Simulation summary

At the PBEsol level, a (11-20)-oriented surface of Li4SrBi2 intermetallic in R-3m (9.5-Å-thick slab) shows a γ_surf of 0.6 J/m².

At the PBEsol level, a (001)-oriented surface of scandium(III) telluride in Fddd (12.2-Å-thick slab) shows a γ_surf of 0.4 J/m².

At the PBEsol level, the (001) surface of YHfSb in P4/nmm (8.1 Å film) shows a γ_surf of 1.0 J/m².

At the r2SCAN+SOC level, a (001)-oriented surface of rhodium diantimonide in P2_1/c (12.0-Å-thick slab) (remark: doubtful: it includes the strain energy of another functional's geometry) shows a γ_surf of 0.9 J/m².

At the PET-OMat-S+D3(BJ) (machine-learned potential) level, the (110) surface of Zr2Pt2AlBi in I-42d (4.5 Å film) shows a γ_surf of 1.8 J/m².

According to PBEsol, a (100)-oriented surface of Pt2CuAl intermetallic in I4/mmm (8.0-Å-thick slab) has a γ_surf of 2.2 J/m².

According to PBEsol, a (100)-oriented surface of Au4Ag3Sn2 intermetallic in C2/m (13.1-Å-thick slab) has a γ_surf of 0.8 J/m².

According to r2SCAN, the (100) surface of BPSe4 in I-4 (8.4 Å film) has a γ_surf of 0.5 J/m².